Calculated properties

Crystal & System & Method & Remark & E$_{ad}$ (negative values indicate attraction to the surface) [eV] \\
\hline
adsorption system of CF$_{3}$COOH on hydroxylated Al$_{2}$O$_{3}$(0001) (α phase), 15.3 bridging OH nm^-2 & not dissociated, surface concentration 0.73E14 cm-2 & RPBE-D3//r²SCAN+rVV10 & not checked against measurements; partly dissociated, with a bond stretched by over 18% & -1.07 \\